HSE gives UFe2CSi [Cmcm] a theoretical band gap E<sub>g</sub> of 0.00 eV. HSE predicts that the (11-20) Y<sub>4</sub>CuZn<sub>2</sub>Ga surface [No. 166] (slab thickness = 9.9 Å) has a theoretical band gap E<sub>g</sub> of 0.00 eV. r²SCAN gives Nb8NiPt3 [I4mm] a theoretical band gap E<sub>g</sub> of 0.00 eV. HSE predicts that the (100) surface of TiCu4 [I4/m] (5.8 Å film) has a theoretical band gap E<sub>g</sub> of 0.00 eV. r²SCAN+D3(BJ) predicts that VO [No. 129] has a theoretical band gap E<sub>g</sub> of 0.00 eV. LDA gives the (0 0 1) SrAgVTe<sub>3</sub> surface [No. 11] (slab thickness = 9.4 Å) a theoretical band gap E<sub>g</sub> of 0.00 eV. HSE gives Ca<sub>3</sub>Mg<sub>3</sub>In<sub>2</sub> [No. 189] a theoretical band gap E<sub>g</sub> of 0.00 eV. HSE predicts that the (11-20) SrAg<sub>2</sub>SeTe surface [No. 156] (slab thickness = 4.5 Å) has a theoretical band gap E<sub>g</sub> of 2.26 eV. N12-SX gives the (11-20) surface of ScInAl [P-6m2] (13.9 Å film) a theoretical band gap E<sub>g</sub> of 0.00 eV. HSE gives the (10-11) Ir<sub>4</sub>Ni surface [No. 166] (slab thickness = 9.3 Å) a theoretical band gap E<sub>g</sub> of 0.00 eV. HSE gives the (0 0 1) IrCo surface [No. 141] (slab thickness = 9.3 Å) a theoretical band gap E<sub>g</sub> of 0.00 eV. r²SCAN predicts that the (10-10) surface of La2PtSe [R-3m] (12.0 Å film) has a theoretical band gap E<sub>g</sub> of 0.00 eV. HSE gives Fr<sub>3</sub>FeF<sub>6</sub> [No. 225] a theoretical band gap E<sub>g</sub> of 5.11 eV. HSE predicts that Bi5Sb7 [Cm] has a theoretical band gap E<sub>g</sub> of 0.00 eV. HSEsol predicts that the (110) surface of Nb3W4Mo [P4mm] (11.2 Å film) has a theoretical band gap E<sub>g</sub> of 0.00 eV. HSE gives the (100) surface of MgZnO2 [P4/nmm] (7.5 Å film) a theoretical band gap E<sub>g</sub> of 2.11 eV. Measurements on Mg0.5Zn0.5O (alloy) find a band gap of 4.5 eV (film). vdW-DF-cx predicts that the (1 0 0) LaRhNiSnAs surface [No. 129] (slab thickness = 4.3 Å) has a theoretical band gap E<sub>g</sub> of 0.00 eV. HSE predicts that InSn<sub>2</sub> [No. 139] has a theoretical band gap E<sub>g</sub> of 0.00 eV. HSE predicts that CaFeO<sub>3</sub> [No. 62] has a theoretical band gap E<sub>g</sub> of 0.00 eV. HSE predicts that the (010) surface of Zr5TiZn6 [Cmmm] (13.8 Å film) has a theoretical band gap E<sub>g</sub> of 0.00 eV. HSE gives the (1 0 0) AmOCl surface [No. 129] (slab thickness = 5.9 Å) (remark: doubtful) a theoretical band gap E<sub>g</sub> of 2.09 eV. PBEsol+DMFT gives the (0 1 0) Ag<sub>2</sub>CrGaF<sub>8</sub> surface [No. 65] (slab thickness = 7.6 Å) a theoretical band gap E<sub>g</sub> of 2.47 eV. HSE gives the (1 0 0) Ti<sub>3</sub>Pt<sub>3</sub>Ge<sub>2</sub>Si surface [No. 44] (slab thickness = 6.2 Å) a theoretical band gap E<sub>g</sub> of 0.00 eV. HSE predicts that tetragonal HfO<sub>2</sub> has a theoretical band gap E<sub>g</sub> of 6.36 eV. Experimentally, HfO2 (monoclinic, P21/c) has a band gap of 5.7 eV.